Calculated properties

[PET-OMat-S (machine-learned potential)] InGa3AsSb3 [R3m]: volume = 30.1 Å³/atom
[DFT (PBEsol)] Au7Zn2Ga2 [Imm2]: volume = 16.4 Å³/atom
[HSE06+D3] Bi2SSe2 [R3m]: volume = 28.2 Å³/atom
[r2SCAN+D3(BJ)-ATM] Zr2TiAl [Fm-3m]: volume = 19.9 Å³/atom
[PET-OMAD-S+D3(BJ) (machine-learned potential)] MgLi2SiSTe3 [Cm]: volume = 25.4 Å³/atom
[DFT (PBEsol)] CdHgSeTe [R3m]: volume = 31.4 Å³/atom
[SevenNet-0 (machine-learned potential)] RbRuF6 [R-3m]: volume = 17.6 Å³/atom
[DFT (PBEsol)] InCo3N [Pm-3m]: volume = 10.9 Å³/atom
[r2SCANh] RbCrSe2 [R3m]: volume = 24.8 Å³/atom
[PET-OMat-S (machine-learned potential)] Sc2Zr3C4 [C2/m]: volume = 14.6 Å³/atom
[r2SCAN meta-GGA] Pd6In2SnSb [Pmm2]: volume = 18.9 Å³/atom
[DFT (PBEsol)] MgZnHg4Se6 [Cm]: volume = 27.3 Å³/atom
[DFT (PBEsol)] Mg8Zn2S8TeSe [Cm]: volume = 23.1 Å³/atom
[MACE-MPA-0 (machine-learned potential)] Li2BeSn [F-43m]: volume = 14.6 Å³/atom
[r2SCAN+SOC] TiIn3 [I4/mmm]: volume = 21.0 Å³/atom
[HSE06 hybrid DFT] CuAg3Sb4S8 [Pm]: volume = 23.1 Å³/atom